DFT results

compound	symmetry	case	theory	remark	result
CdNa₄As₂	R3̄m, rhombohedral	under biaxial strain of +1.2% in the (0001) plane	optB88-vdW	-	direction-averaged hole mass mh (harmonic mean) 0.638 m₀; strain energy 1.370 meV atom⁻¹; avg. in-plane stress (+ = tension) 0.625 GPa
wurtz-stannite GaCd₂AgS₄	-	under biaxial strain of -1.5% in the (001) plane	GLLB-SC	-	direction-averaged hole mass mh (harmonic mean) 0.550 m₀
Hg₂Pb₂MgTe₅	Imm2, orthorhombic	-	TPSS	-	direction-averaged hole mass mh (harmonic mean) 0.601 m₀
PtCa₂O₄	Cmmm, orthorhombic	external pressure of 6 GPa	DFT (PBEsol)	doubtful	direction-averaged hole mass mh (harmonic mean) 1.598 m₀
S	C2/c, monoclinic	shear strain of +3% between the [010] and [001] directions	r2SCAN+D3(BJ)	-	direction-averaged hole mass mh (harmonic mean) 0.459 m₀; strain energy 0.819 meV atom⁻¹; τ_shear 0.353 GPa
Nb3VO10	Pm	-	DFT (PBEsol)	-	direction-averaged hole mass mh (harmonic mean) 2.142 m₀
B2S2O9	C2	+1.5% biaxial strain in the (001) plane, other dimensions held	r2SCAN+D3(BJ)	-	direction-averaged hole mass mh (harmonic mean) 2.630 m₀; strain energy 2.015 meV atom⁻¹; avg. in-plane stress (+ = tension) 2.790 GPa
Zr₃SrBa₂O₉	Pmm2, orthorhombic	-	DFT (PBEsol)	doubtful	direction-averaged hole mass mh (harmonic mean) 1.387 m₀
tetragonal ZrSrO₃	-	external pressure of 3 GPa	DFT (PBEsol)	doubtful	direction-averaged hole mass mh (harmonic mean) 0.806 m₀
ZnCd₂Se₂Te	I4̄m2, tetragonal	-	AM05	-	direction-averaged hole mass mh (harmonic mean) 0.176 m₀; G_Hill 14.82 GPa; Young's modulus (Voigt–Reuss–Hill average) 40.49 GPa; stiffness matrix element C11 79.39 GPa; stiffness matrix element C12 29.66 GPa
Föppl-structure LiO	-	+1.5% axial strain in the [11̄00] direction	r2SCAN meta-GGA	doubtful	direction-averaged hole mass mh (harmonic mean) 2.486 m₀
MgSrS₂	Pmmn, orthorhombic	-	DFT-LDA	-	direction-averaged hole mass mh (harmonic mean) 0.614 m₀
pyrite PtN₂	-	under biaxial strain of +0.8% in the (001) plane	r2SCAN+D3(BJ)+SOC	doubtful	direction-averaged hole mass mh (harmonic mean) 0.298 m₀
SiO₂	P2₁, monoclinic	shear strain of +3% between the [100] and [010] directions	r2SCAN meta-GGA	-	direction-averaged hole mass mh (harmonic mean) 2.916 m₀; strain energy 1.167 meV atom⁻¹; τ_shear 0.823 GPa
Ba3Lu2Se6	I4/mmm	-	vdW-DF-C09	-	direction-averaged hole mass mh (harmonic mean) 0.533 m₀
CsGeO₆Cl	P312, trigonal	-	DFT-LDA	doubtful	direction-averaged hole mass mh (harmonic mean) 5.138 m₀
delafossite InAgO2	R-3m	+1.12% shear strain between [1-100] and [11-20]	SCAN+rVV10	doubtful	direction-averaged hole mass mh (harmonic mean) 1.090 m₀
PdSrP₆	C2/m, monoclinic	-	r2SCAN meta-GGA	doubtful: the gap is so narrow that the bands may be inverted	direction-averaged hole mass mh (harmonic mean) 0.288 m₀
Cd3MgS2Te2	Pmm2	-1.6% biaxial strain in the (100) plane	DFT (PBEsol)	-	direction-averaged hole mass mh (harmonic mean) 0.246 m₀; strain energy 3.588 meV atom⁻¹; avg. in-plane stress (+ = tension) -1.145 GPa
SiN₂	Pa3̄, cubic	-2.4% axial strain in the [001] direction	HSE06 hybrid DFT	doubtful	direction-averaged hole mass mh (harmonic mean) 0.685 m₀
YbAsO₄	I4₁/amd, tetragonal	+1.5% axial strain in the [001] direction	HSE06 hybrid DFT	doubtful	direction-averaged hole mass mh (harmonic mean) 2.693 m₀
monoclinic CBr4	C2/c	at 6 GPa	r2SCAN+rVV10	-	direction-averaged hole mass mh (harmonic mean) 1.065 m₀
CaAg₂I₄	C2/m, monoclinic	-	DFT (PBEsol)	doubtful	direction-averaged hole mass mh (harmonic mean) 0.510 m₀
Pb₅SnSe₃TeS₂	Cm, monoclinic	-	DFT (PBEsol)	doubtful: the gap is so narrow that the bands may be inverted	direction-averaged hole mass mh (harmonic mean) 0.165 m₀